{"compound": "monoclinic Rb₃K₃Cd₆As₄P₂", "space_group": "C2/m", "method": "HLE17", "electron effective mass [m0]": 0.04}
{"compound": "orthorhombic K₂PdS₂", "space_group": "Cmc2₁", "system": "(010) facet, slab thickness = 17.2 Å", "method": "r2SCAN+SOC", "electron affinity χ [eV]": 2.8}
{"compound": "hexagonal CaRu₆P₄", "space_group": "P6̄m2", "method": "r²SCAN", "density of states within about 0.4 eV of the Fermi energy [states/eV per atom]": 0.528}
{"compound": "Sr3Ca5", "space_group": "R-3m", "system": "neutral Sr vacancy (next to 12 Sr), 32-atom cell", "method": "GGA-PBEsol", "density of states within about 0.4 eV of the Fermi energy [states/eV per atom]": 1.230}
{"compound": "TaCo3", "space_group": "I4/mmm", "system": "(100) surface, 3.6 Å film", "method": "r²SCAN", "density of states within about 0.2 eV of the Fermi energy [states/eV per atom]": 0.903, "spin polarisation near the Fermi level [%]": -42.62, "maximum spin magnetic moment on a single atom [μ_B]": 1.713}
{"compound": "triclinic Mg₃Cd₃S₂Te₄", "space_group": "P1", "system": "neutral V_Mg (site 3 of 3), 36-atom simulation cell, with respect to the elemental phases", "method": "r2SCAN+D3(BJ)-ATM", "defect formation energy [eV]": 4.6}
{"compound": "monoclinic KNaRu₂O₆", "space_group": "C2/c", "system": "Ba_K, substituted fraction x = 1/4", "method": "HSE", "remark": "not the ground state; doubtful: two programs disagree under PBEsol", "net spin magnetization integrated over the cell [μ_B]": 7}
{"compound": "monoclinic KCl₂", "space_group": "C2/m", "system": "(001) facet, slab thickness = 8.8 Å", "method": "HSE", "mean distance to the closest neighbouring atom [Å]": 2.677, "separation of the film's two opposite outermost atomic planes [Å]": 7.419, "minimum atomic pair distance r_min [Å]": 2.224}
{"compound": "orthorhombic MgVO₃", "space_group": "Cmcm", "system": "(010) facet, slab thickness = 15.2 Å", "method": "GGA-PBEsol", "maximum spin magnetic moment on a single atom [μ_B]": 0.781}
{"compound": "monoclinic MgZnSe₂", "space_group": "Cm", "system": "neutral V_Zn (site 1 of 3), 24-atom simulation cell", "method": "AM05", "net spin magnetization integrated over the cell [μ_B]": 1.962, "maximum spin magnetic moment on a single atom [μ_B]": 0.490}
{"compound": "triclinic Ba₂SiGeTe₆", "space_group": "P1", "method": "r²SCAN", "mixing energy relative to BaSiTe₃ and BaGeTe₃ in the P1̄ structure [meV/atom]": 1.096}
{"compound": "orthorhombic K₃AuSn₄", "space_group": "Pmmn", "system": "neutral Heᵢ, 32-atom simulation cell, with respect to the elemental phases", "method": "r2SCAN+rVV10", "defect formation energy [eV]": 0.2}
{"compound": "tetragonal Zr₂VAuN", "space_group": "P4/mmm", "system": "Cr_V, 25% Cr substitution", "method": "r²SCAN", "remark": "doubtful", "density of states within about 0.4 eV of the Fermi energy [states/eV per atom]": 0.606, "spin polarisation near the Fermi level [%]": 13.20, "net spin magnetization integrated over the cell [μ_B]": 4.325, "maximum spin magnetic moment on a single atom [μ_B]": 2.758}
{"compound": "orthorhombic Ag₂MnSbSe₄", "space_group": "Pmn2₁", "system": "Bi_Se (site 1 of 3), 6.25% Bi substitution", "method": "HISS", "remark": "doubtful: the cells may be in different spin or electronic states, so their differences needn't come from the stated change", "net spin magnetization integrated over the cell [μ_B]": 16.89, "maximum spin magnetic moment on a single atom [μ_B]": 4.381}
{"compound": "monoclinic SnGeSi₈", "space_group": "Cm", "method": "HSE", "computed bandgap [eV]": 0.8}
{"compound": "Ti2VCN2", "space_group": "I4mm", "method": "DFT-LDA", "density of states within about 0.4 eV of the Fermi energy [states/eV per atom]": 0.480}